(11-20)-oriented AgCuAl2 surface (P-6m2), 8.5 Å thick film | DFT (PBE) | mean density of states in a window of roughly ±0.2 eV centred on EF: 0.352 states/eV per atom